We ran revTPSS on Y12Cu5In in Immm and found that its average volume per atom is 25.2 Å³ per atom. We ran r²SCAN on ScAsO3 in Pnma, orthorhombic and found that its net magnetization is 0.00 μ_B/atom. We ran r²SCAN with independent particles and HSE06's gap on Cu2CdSiTe2S2 in Fmm2, orthorhombic (gap: HSE06, wavelength: 589, thickness: 500) and found that its spread in the absorption edge across light polarizations is 0.26 eV, its absorption coefficient at 589 nm is 5.07 per μm, its theoretical maximum solar cell efficiency for a film 500 nm thick is 23.2 % and its high-frequency dielectric constant ε∞ in the independent-particle approximation is 7.86. When CuNiV4O12 in P-1, triclinic (temperature: 600) is calculated with Boltzmann equation in r²SCAN+U, the mean relative phonon linewidth at 600 K (BTE, r2SCAN+U) is 7.73 % and the κC/(κP + κC) at T = 600 K (r2SCAN+U phonon BTE) is 33.14 %. When the (110) surface of In2V2O7 in C2/m is calculated with r²SCAN, the surface formation energy is 0.90 J m⁻². We ran r²SCAN on G-phase Ta6Co16Si7 and found that its shear modulus μ is 141 GPa and its elastic modulus is 356 GPa. We ran PBEsol, with independent particles on La7Sn3N2 in Cmmm, orthorhombic (gap: HSE06) and found that its absorber thickness for OD = 3 at λ = 193 nm is 61 nm, its refractive index n of the film at 193 nm is 0.97 and its film extinction coefficient at 193 nm is 1.84. When Cu6InO8 in Fm-3m is calculated with r²SCAN, the average volume per atom is 12.7 Å³ per atom. When disodium tellurite in P21/c, monoclinic is calculated with r²SCAN with the gap of HSE06, with independent particles, the film extinction coefficient at 532 nm is 0.00 and the refractive index n of the film at 532 nm is 1.89. We ran r²SCAN on hafnium lead carbide MAX phase and found that its theoretical density is 13.32 g/cc, its energy above the convex hull of competing phases is -40 meV atom⁻¹, its energy of cohesion is 6.51 eV atom⁻¹ and its Fermi-level density of states is 0.36 per eV per atom. We ran r²SCAN+U on MgFeGaO4 in Imma, orthorhombic and found that its E_f is -2.26 eV atom⁻¹. When Cu2MgIn2S5 in C2221, orthorhombic is calculated with HSE, the calculated min. direct gap is 1.66 eV, the calculated E_gap with SO coupling is 1.64 eV, the theoretical density is 4.13 g/cc and the energy above the convex hull of competing phases is 8 meV atom⁻¹. When YNi2Ge2 in I4/mmm is calculated with r²SCAN, the net magnetization is 0.00 μ_B/atom. When Ag2B2Te3Se in C2, monoclinic is calculated with r²SCAN, the net magnetization is 0.00 μ_B/atom. We ran r²SCAN+U on NiTeO4 in P21/c and found that its theoretical density is 6.29 g/cc and its energy above the convex hull of competing phases is -55 meV atom⁻¹. When SrCa2Y6O12 in P-6, hexagonal is calculated with r²SCAN, the Debye sound velocity is 4.05 km/s, the highest acoustic velocity v_max over all propagation directions is 7.60 km/s, the minimum acoustic velocity v_min over all propagation directions is 3.49 km/s, the polycrystalline specific acoustic impedance ρv_L is 32.2 MRayl and the Cahill–Watson–Pohl κL,min at T = 300 K is 1.10 W/m-K. When MnCo5Ga2 in I4/mmm, tetragonal is calculated with r²SCAN, the redness minus yellowness (a* − b*) is -6.6. We ran r²SCAN+rVV10 on a (010)-oriented surface of ZnTiNb2O8 in P2, monoclinic and found that its surface formation energy is 1.35 J m⁻². We ran full matrix elements in PBEsol, on HSE06's bands on I-Cu2WS4 in I-42m and found that its μn computed using full matrix elements is 42 cm2/V·s. We ran r²SCAN on a (102)-oriented surface of KPtIn6 in P4/mmm, tetragonal and found that its workfunction is 3.77 eV. We ran r²SCAN+U on NiMnF6 in R-3, rhombohedral and found that its bulk modulus K is 40 GPa. We ran HSE06 with independent particles, at long wavelengths on double perovskite Ba2ErSbO6 (wavelength: 420) and found that its HSE06 independent-particle refractive index in the long-wavelength limit is 1.903 and its static birefringence Δn (HSE06, IPA) is 0.000. We ran a thermal average over PBEsol's bands (fitted to HSE06's, with spin-orbit coupling) on BeSnP2 in I-42d, tetragonal and found that its conductivity effective mass of holes from the HSE06 band structure is 0.412 m_e. When layered lithium niobite is calculated with r²SCAN, the theoretical density is 5.75 g/cc, the energy above the convex hull of competing phases is -116 meV atom⁻¹ and the energy of cohesion is 6.03 eV atom⁻¹. We ran r²SCAN+rVV10 on Hf2Fe7 in C2/m, monoclinic and found that its theoretical density is 10.21 g/cc, its energy above the convex hull of competing phases is 32 meV atom⁻¹, its energy of cohesion is 5.48 eV atom⁻¹ and its Fermi-level density of states is 0.54 per eV per atom. We ran r²SCAN+U on Ba2CuTeO6 in C2/m and found that its calculated min. direct gap is 1.93 eV. When LaCuTeS in P21/c, monoclinic is calculated with r²SCAN+rVV10, the shear modulus μ is 37 GPa and the elastic modulus is 94 GPa. We ran r²SCAN+rVV10 on Sr4Sn3O10 in I4/mmm, tetragonal and found that its E_f is -2.61 eV atom⁻¹. We ran r²SCAN on LaY2OsSi2 in Pnma, orthorhombic and found that its calculated VBM–CBM gap is 0.00 eV. We ran r²SCAN on Cs2Hf(BO3)2 in R-3m, rhombohedral and found that its E_f is -2.81 eV atom⁻¹. We ran HSE on KNaSe in Pnma, orthorhombic and found that its calculated min. direct gap is 3.00 eV and its calculated E_gap with SO coupling is 2.90 eV. When a (51-1)-oriented surface of K2Cd3SnP4 in Cm, monoclinic is calculated with r²SCAN, the surface formation energy is 0.46 J m⁻².